Simulation summary

[SCAN+rVV10] In2Al5As6Sb (R3m, rhombohedral), As-site Si (site 3 of 6), dopant: Si, 16.7% (remark: doubtful): net spin moment of the cell = 0.168 μB, largest spin moment on one atom = 0.036 μB
[PET-MAD-S 1.6 (machine-learned potential)] Cu4ZnCdSn2S8 (C2): transverse speed of sound in a polycrystal = 2.342 km/s, elastic Debye temperature = 285.7 K
[PBEsol] NaMoO2 (P-1, triclinic), Mo-site vanadium (site 2 of 2), 1/8 substitution (remark: doubtful: the cells may differ in a second way, such as a distortion that only some of them made, so their differences needn't come from the stated change): lattice constant a = 5.798 Å, lattice constant b = 5.803 Å, lattice constant c = 6.664 Å, mean distance from the doped site to its 6 nearest neighbours = 2.079 Å, change in volume per atom = -0.853 %
[r²SCAN] Ta2Mo2CN3 (P3m1), neutral Mo vacancy (next to 6 N), 32-atom cell: density of states within about 0.4 eV of the Fermi level = 0.274 states/eV per atom
[r²SCAN] Ba2TiSnO6 (P4/mmm, tetragonal): volume = 13.5 Å³ per atom
[LDA] Zr4AlC3 (P63/mmc, hexagonal), neutral C self-interstitial, 48-atom supercell: density of states within about 0.4 eV of the Fermi level = 0.268 states/eV per atom
[PBEsol] HfPd5Cu2 (C2/m, monoclinic), neutral Hf vacancy, 32-atom cell, chemical potentials of the pure elements: formation energy = 5.34 eV
[HSE06] auricupride (AuCu3), Au-site Ni, 1/8 substitution: density of states within about 0.4 eV of the Fermi level = 0.217 states/eV per atom
[TM] La2Pd4InGe3 (P-4m2, tetragonal): density of states within about 0.4 eV of the Fermi level = 0.592 states/eV per atom
[MACE-MPA-0 (machine-learned potential)] LaPt3Al2 (P6/mmm), neutral Al vacancy, 36-atom cell, from the pure elements: formation energy = 1.80 eV
[PET-OMat-S (machine-learned potential)] In6AlPAs6 (Imm2), S substituting for As (site 3 of 3), 1 in 12: substitution energy = -0.45 eV
[HSE06] In4Al2P5Sb (P1), S substituting for P (site 5 of 5), 1 in 10: computed widest gap near the Fermi level = 0.989 eV, computed gap between filled and empty levels = 0.000 eV